Calculated properties

PET-MAD-S 1.6 (machine-learned potential) run on Nb3Al3C5 (P6_3/mmc) finished: lowest optical phonon at the zone centre (negative if imaginary) = 49.97 cm⁻¹
PET-OMat-S (machine-learned potential) run on Y3Sc2Al2N7 (R3m) finished: lowest optical phonon at the zone centre (negative if imaginary) = 73.93 cm⁻¹
GGA-PBEsol run on GeHfO4 (P-421m) finished: lowest optical phonon at the zone centre (negative if imaginary) = 91.21 cm⁻¹, mean electronic relative permittivity = 4.715, long-wavelength refractive index (mean over directions) = 2.171, birefringence (extraordinary less ordinary index) = 0.119
PET-OMat-S (machine-learned potential) run on MgCoO2 (P3m1) (remark: not the ground state) finished: lowest optical phonon at the zone centre (negative if imaginary) = 127.3 cm⁻¹
SevenNet-l3i5 (machine-learned potential) run on VTaSi4 (Amm2) finished: lowest optical phonon at the zone centre (negative if imaginary) = 74.92 cm⁻¹
GGA-PBEsol run on GaNi2Al (Fm-3m) finished: lowest optical phonon at the zone centre (negative if imaginary) = 159.9 cm⁻¹
GGA-PBE run on cubic CsO4Cl (F-43m), under uniaxial strain of +0.5% in the [110] direction finished: lowest optical phonon at the zone centre (negative if imaginary) = 17.16 cm⁻¹, mean electronic relative permittivity = 2.088, long-wavelength refractive index (mean over directions) = 1.445; vs experiment: unstrained CsO4Cl (Pnma): refractive index 1.48 (at 589 nm)
MACE-MPA-0 (machine-learned potential) run on Cr3Fe3Sn2 (P-6m2) finished: lowest optical phonon at the zone centre (negative if imaginary) = 84.31 cm⁻¹